{"formula": "F-covered W(110) at a coverage of 4.7 F atoms/nm², starting from the clean surface", "case": "0.85 nm² cell", "xc": "r²SCAN+rVV10", "remark": "this method missed its lab check on level shifts", "E_vac − E_F [eV]": 5.02, "work function change upon surface modification [eV]": 0.09}
{"formula": "adlayer of TiCp on Al-terminated γ-TiAl(110)", "case": "1.37 nm² cell", "xc": "rev-vdW-DF2", "work function Φ at 0.7 nm⁻² [eV]": 4.11, "average QTAIM (Bader) charge per adsorbate at 0.7 nm⁻² [e]": 0.46, "work function Φ at 2.2 nm⁻² [eV]": 3.95, "average QTAIM (Bader) charge per adsorbate at 2.2 nm⁻² [e]": 0.40, "work function Φ at 2.9 nm⁻² [eV]": 3.94, "average QTAIM (Bader) charge per adsorbate at 2.9 nm⁻² [e]": 0.39}
{"formula": "CH3C/Al3Sc(111), Al/Sc-terminated surface", "case": "1.16 nm² cell", "xc": "rev-vdW-DF2", "work function Φ at 6.9 nm⁻² [eV]": 3.88, "average QTAIM (Bader) charge per adsorbate at 6.9 nm⁻² [e]": -1.99}
{"formula": "pseudomorphic Au on W(100)", "case": "3 monolayers", "xc": "r²SCAN+rVV10", "remark": "the slab's magnetism may be an artefact", "work function, φ [eV]": 5.04, "closest film–substrate contact to W, first film layer [Å]": 2.81, "Bader charge per atom in the first layer [e]": -0.46, "abs(μ_spin) per atom (Hirshfeld, top layer) [μB]": 0.00, "surface-layer d-band centre with respect to the Fermi level [eV]": -3.36}
{"formula": "Al2 Cu1", "sg": "I4/mcm, tetragonal", "case": "isolated [001] nanowire with a diameter of 0.48 nm, made, 6 atoms per repeat, as Al4Cu2", "xc": "DFT (r2SCAN)", "remark": "this method missed its lab check on elements' work functions; counted from a Fermi level inside its gap", "electron work function [eV]": 4.19}
{"formula": "layer of adsorbed NH on β-Mo2N(001) with mixed Mo/N termination", "case": "1.08 nm² cell", "xc": "rev-vdW-DF2", "remark": "the surface itself rearranges; at best metastable in rev-vdW-DF2", "work function Φ at 13.0 nm⁻² [eV]": 3.44, "average QTAIM (Bader) charge per adsorbate at 13.0 nm⁻² [e]": -0.76}
{"formula": "Sc/Si-terminated ScSi(010) surface with a layer of adsorbed CH3C (lattice parameters c < a < b)", "case": "1.16 nm² cell", "xc": "rev-vdW-DF2", "work function Φ at 0.9 nm⁻² [eV]": 2.94, "average QTAIM (Bader) charge per adsorbate at 0.9 nm⁻² [e]": -1.72, "work function Φ at 1.7 nm⁻² [eV]": 2.91, "average QTAIM (Bader) charge per adsorbate at 1.7 nm⁻² [e]": -1.67, "work function Φ at 2.6 nm⁻² [eV]": 3.03, "average QTAIM (Bader) charge per adsorbate at 2.6 nm⁻² [e]": -1.66}
{"formula": "Ni1 Si1", "sg": "Pnma, orthorhombic", "case": "free-standing (010) slab, 1.84 nm thick,, 11 atomic layers, with 3.5 N atoms/nm² adsorbed in an ordered layer on the top face", "xc": "RPBE on rescaled r²SCAN geometries", "remark": "this method missed its lab check on elements' work functions", "average work function of the top and bottom surfaces [eV]": 4.58}